Within DFT-r2SCAN, a (010) surface slab of sodium metagallate (NaGaO2) (around 7 Å in thickness) is found to have an ionization potential of 6.05 eV.
Cl substituting for S (site 3 of 4) in AgS2 (space group Cc) (1 in 32) was studied in DFT-PBEsol, where its net spin magnetization integrated over the cell equals 1 μ_B and its max. atomic spin moment m_s equals 0.220 μ_B.
Within rMS-RPBEl, InGaTe3 (space group #14) is found to have a theoretical smallest direct gap of 0.918 eV.
Within MACE-MPA-0 (machine-learned potential), a neutral Ba interstitial in BaSrAl4O8 (space group P-31m) (42-atom cell, from the pure elements) is found to have a defect formation enthalpy ΔH_f of 2.87 eV.
A neutral palladium-site vacancy in SrPd2Zn (space group #12) (36-atom supercell, referenced to the pure elements) was studied in r2SCAN+SOC (remark: doubtful: it includes the strain energy of another functional's geometry), where its defect formation enthalpy ΔH_f equals 1.91 eV.
A neutral nickel self-interstitial in NiZnAs (space group #129) (24-atom supercell, referenced to the pure elements) was studied in rev-vdW-DF2 (remark: doubtful: it includes the strain energy of another functional's geometry), where its defect formation enthalpy ΔH_f equals 0.51 eV.
A neutral aluminum-site vacancy (site 1 of 5) in WMoAl10 (space group #149) (36-atom supercell, referenced to the pure elements) was studied in DFT-PBEsol, where its defect formation enthalpy ΔH_f equals 2.03 eV.
Within DFT-r2SCAN, the (010) face of Mg8Au3Bi2 (space group #65) (d_slab = 14.6 Å) is found to have a work function Φ of 4.45 eV.
Within DFT-HSE06, a thallium dopant on a gallium site (site 1 of 2) in InGa3Al2As6 (space group #5) (1 out of 12) (remark: doubtful: it includes the strain energy of another functional's geometry) is found to have a substitutional energy of 1.16 eV.
Within PET-OMAD-S (machine-learned potential), In3BN4 (space group #186) is found to have a C44 of 67.11 GPa and a Poisson's ratio (Hill) of 0.302.
The (100) face of rutile chromium(IV) oxide (space group #136) (d_slab = 6.6 Å) was studied in DFT-PBEsol, where its net magnetization equals 0.67 μ_B/atom.
The (110) surface of InGeI3 (space group Cmcm) (8.3 Å film) was studied in DFT-r2SCAN, where its ionization potential equals 5.79 eV.
A neutral Sr vacancy in Sr2Rh4BiSb3 (space group C222) (30-atom cell) was studied in DFT-r2SCAN, where its mean radial displacement of the defect's first coordination shell (positive outward) equals -0.013 Å and its largest displacement magnitude among host-lattice atoms equals 0.105 Å.
The (100) face of ThAsS (space group #129) (d_slab = 6.0 Å) was studied in r2SCAN+SOC, where its work function Φ equals 3.41 eV.
The (100) surface of MgLaRhSi2 (space group I-4m2) (10.3 Å film) was studied in DFT-r2SCAN, where its average distance from each atom to its closest neighbor equals 2.591 Å, its geometric slab thickness excluding atomic radii equals 8.581 Å and its minimum interatomic distance equals 2.377 Å.
A neutral vanadium-site vacancy (site 4 of 7) in V13Pd3 (space group #38) (32-atom simulation cell) was studied in DFT-r2SCAN, where its largest displacement magnitude among host-lattice atoms equals 0.125 Å.
Within DFT (LDA), the (11-20) face of MgZn3S3Se (space group #156) (d_slab = 9.7 Å) is found to have an ionization potential of 6.15 eV.
VS3 (space group #2) was studied in HSE06+D3(BJ), where its theoretical bandgap equals 1.00 eV.
ScIn3GaN5 (space group #44) was studied in DFT-PBEsol, where its heat of formation equals -0.41 eV/atom.
Within DFT-r2SCAN, a neutral gold-on-copper antisite defect in AuCuIn4 (space group #123) (24-atom simulation cell) is found to have an average DOS within approximately ±0.4 eV of the Fermi level of 0.292 states/eV per atom.
The (11-20) face of Ti4Ru (space group #166) (d_slab = 8.8 Å) was studied in DFT-HSE06, where its work function Φ equals 4.35 eV.
Within DFT-PBEsol, In substituting for Ge in LaMnGe (space group P4/nmm) (1 in 8) is found to have a substitutional energy of 1.51 eV.
Within DFT-PBEsol, the (001) face of ZrTiPd (space group #129) (d_slab = 10.5 Å) is found to have a work function Φ of 4.16 eV.
Within MACE-MPA-0 (machine-learned potential), ScTiIr (space group Pnma) is found to have a lowest zone-center optical phonon frequency (negative if imaginary) of 63.35 cm⁻¹.